{"formula": "SrBi2HfO6", "sg": "R3", "case": "lead dopant on a bismuth site (Pb(Bi)) (site 2 of 2), site fraction 1/6", "xc": "MGGAC", "net spin moment of the cell [μB]": 1.01, "largest spin moment on one atom [μB]": 0.175}
{"formula": "Ni3In", "sg": "Pm-3m", "case": "germanium dopant on an indium site (Ge(In)), with 12.5% germanium", "xc": "r²SCAN", "density of states within about 0.4 eV of the Fermi level [states/eV per atom]": 0.750, "spin polarisation near the Fermi level [%]": -46.87, "net spin moment of the cell [μB]": 6.461, "largest spin moment on one atom [μB]": 0.325}
{"formula": "CaRh6As4", "sg": "P-6m2", "case": "neutral hydrogen in an interstitial position (H(i)), 33 atoms per supercell, pure elements as reference", "xc": "r²SCAN+D3(BJ)-ATM", "defect formation energy [eV]": 0.59}
{"formula": "(110) MgSc2Ir surface", "sg": "P4/mmm", "case": "4.4 Å thick film", "xc": "r²SCAN+SOC", "work function [eV]": 3.46}
{"formula": "(010) Ca4AgCuN2 surface", "sg": "Amm2", "case": "3.5 Å thick film", "xc": "HISS", "theoretical smallest direct gap [eV]": 0.613}
{"formula": "Ti2Ir6B", "sg": "P4/mmm", "case": "neutral B vacancy, 36-atom cell", "xc": "r²SCAN", "density of states within about 0.4 eV of the Fermi level [states/eV per atom]": 0.348}
{"formula": "CuIn2S2Se2", "sg": "C2", "xc": "r²SCAN", "density of states within about 0.4 eV of the Fermi level [states/eV per atom]": 0.663}
{"formula": "WMoRuPt", "sg": "Pmmm", "xc": "r²SCAN+SOC", "density of states within about 0.4 eV of the Fermi level [states/eV per atom]": 0.571}
{"formula": "ilmenite-type CdSnO3", "case": "beryllium dopant on a tin site (Be(Sn)), site fraction 1/8", "xc": "optB86b-vdW", "remark": "doubtful: it includes the strain energy of another functional's geometry", "substitution energy [eV]": 3.00}
{"formula": "TaZn7", "sg": "Fm-3m", "case": "In substituting for Zn (next to 12 Zn), 1 in 28", "xc": "MACE-MPA-0 (machine-learned potential)", "substitution energy [eV]": 0.51}
{"formula": "brownmillerite Sr2In2O5", "sg": "Ima2", "case": "P substituting for O (site 1 of 3), 1 in 20", "xc": "rSCAN", "net spin moment of the cell [μB]": 1, "largest spin moment on one atom [μB]": 0.367}
{"formula": "Mg2YPd4Zn", "sg": "R-3m", "case": "neutral antisite yttrium on the magnesium sublattice (Y(Mg)), 32 atoms per supercell", "xc": "r²SCAN", "density of states within about 0.4 eV of the Fermi level [states/eV per atom]": 0.406}
{"formula": "RhPd5", "sg": "P4/mmm", "case": "(110) surface, 5.8 Å film", "xc": "GGA-PBEsol", "surface energy [J/m2]": 2.05}
{"formula": "(110) Hf2FeIn surface", "sg": "P4/mmm", "case": "4.3 Å thick film", "xc": "r²SCAN", "work function [eV]": 4.13}
{"formula": "(010) Ba2Se3 surface", "sg": "Cmc21", "case": "13.2 Å thick film", "xc": "HSE12", "theoretical smallest direct gap [eV]": 2.544}
{"formula": "LaMnSbO6", "sg": "P312", "case": "neutral oxygen self-interstitial (O(i)), 27 atoms per supercell, pure elements as reference", "xc": "GGA-PBEsol", "defect formation energy [eV]": 1.19}
{"formula": "BaMgO2", "sg": "Pnma", "case": "(001) surface, 12.0 Å film", "xc": "MS0", "remark": "doubtful: it includes the strain energy of another functional's geometry", "surface energy [J/m2]": 0.86}
{"formula": "(100) Sr2Ca2Mg surface", "sg": "I4/mmm", "case": "6.2 Å thick film", "xc": "GGA-PBEsol", "mean distance to the nearest neighbour [Å]": 3.649, "distance between the film's outermost nuclei [Å]": 4.168, "shortest distance between two atoms [Å]": 3.559}
{"formula": "Pt2NiAl3", "sg": "R3m", "case": "gallium dopant on an aluminum site (Ga(Al)) (site 1 of 3), site fraction 1/12", "xc": "HSE", "remark": "doubtful: it includes the strain energy of another functional's geometry", "substitution energy [eV]": 0.48}
{"formula": "SrCaPtAu", "case": "(110) film, about 8 Å thick, with Pd for the outermost Au", "xc": "r²SCAN", "remark": "doubtful: the k-mesh, or the interpolation on it, may be too coarse", "work function [eV]": 2.85}
{"formula": "Ti4AuZnC2", "sg": "P-6m2", "case": "silicon dopant on a carbon site (Si(C)), site fraction 1/8", "xc": "GGA-PBEsol", "density of states within about 0.4 eV of the Fermi level [states/eV per atom]": 0.723}
{"formula": "(010) MgIrP surface", "sg": "P21/c", "case": "10.3 Å thick film", "xc": "DFT-LDA", "density of states within about 0.2 eV of the Fermi level [states/eV per atom]": 0.376}
{"formula": "MoCuAl2", "sg": "P4/mmm", "case": "neutral antisite molybdenum on the copper sublattice (Mo(Cu)), 32 atoms per supercell", "xc": "HISS", "remark": "doubtful", "net spin moment of the cell [μB]": 5.727}
{"formula": "CsB2TaO6", "sg": "Pmn21", "xc": "HSE", "theoretical widest gap near the Fermi level [eV]": 5.064, "theoretical gap between filled and empty levels [eV]": 5.064}